Q: What does r2SCAN-L give for WPt6Ti5 (Cmmm)?
A: The density of states within about 0.4 eV of the Fermi level is 0.831 states/eV per atom.

Q: What does rVV10 give for Ta4ReS10 (Cm)?
A: The density of states within about 0.4 eV of the Fermi level is 0.428 states/eV per atom.

Task: estimate the r2SCAN meta-GGA result for Ti4CdAg (Pmmn).
Answer: density of states within about 0.4 eV of the Fermi level 0.779 states/eV per atom, shear modulus (Hill average) 42.37 GPa, Young's modulus (Hill average) 112.3 GPa, Poisson's ratio (Hill average) 0.325, longitudinal speed of sound in a polycrystal 5.026 km/s and transverse speed of sound in a polycrystal 2.559 km/s

Task: estimate the optB88-vdW result for HfZr2Ru4Ge2Si2 (Immm).
Answer: density of states within about 0.4 eV of the Fermi level 0.625 states/eV per atom

Q: What does HSE06 hybrid DFT give for RuCo2IrRh2Al6 (Pmm2) (Pmm2 order with 17% unlike pairs)?
A: The density of states within about 0.4 eV of the Fermi level is 0.179 states/eV per atom, the spin polarisation near the Fermi level is -1.38 % and the largest spin moment on one atom is 1.191 μB.

Q: What does HISS+SOC give for TaNbW2Co8 (P3m1)?
A: The density of states within about 0.4 eV of the Fermi level is 0.566 states/eV per atom.

Q: What does rMS-RPBEl give for RuZr5N5 (C2/m)?
A: The density of states within about 0.4 eV of the Fermi level is 0.526 states/eV per atom.

Task: estimate the DFT (PBEsol) result for HfTiCo2B6 (C2/m) (at 10 GPa).
Answer: density of states within about 0.4 eV of the Fermi level 0.261 states/eV per atom

Q: What does DFT-LDA give for Ag3TeSe4 (Cmmm) (remark: doubtful)?
A: The density of states within about 0.4 eV of the Fermi level is 0.460 states/eV per atom.

Q: What does GAM give for ZrRuSi (Pnma)?
A: The density of states within about 0.4 eV of the Fermi level is 0.667 states/eV per atom.

Task: estimate the HSE06 hybrid DFT result for V3Si (I-42m).
Answer: density of states within about 0.4 eV of the Fermi level 0.529 states/eV per atom

Q: What does GFN1-xTB (tight binding) give for MoSnPt3Se10 (P3m1)?
A: The density of states within about 0.4 eV of the Fermi level is 0.562 states/eV per atom.

Task: estimate the BEEF-vdW result for Lu6As2Sb3Bi (C2/m).
Answer: density of states within about 0.4 eV of the Fermi level 0.147 states/eV per atom

Q: What does rev-vdW-DF2 give for TaMo3S7Te (P3m1) (+2.25% shear strain between [11-20] and [1-100])?
A: The density of states within about 0.4 eV of the Fermi level is 0.258 states/eV per atom, the energy relative to the unstrained cell is 2.257 meV/atom and the shear stress is 1.663 GPa.

Task: estimate the DFT (PBEsol) result for Ta8CP3 (P422).
Answer: density of states within about 0.4 eV of the Fermi level 0.557 states/eV per atom

Task: estimate the r2SCAN+SOC result for CoNiAgSb4 (C2/m) (+1% biaxial strain in the (010) plane).
Answer: density of states within about 0.4 eV of the Fermi level 0.519 states/eV per atom